diamond-cubic Ge, Zn at a substitutional site (Zn(Ge)), in the q = -2 charge state by HSE06 → d(Zn–Ge) for the 4 closest Ge atoms 2.39 Å, harmonic zinc–germanium stretch constant for the 4 closest germanium atoms 6.4 eV/Å²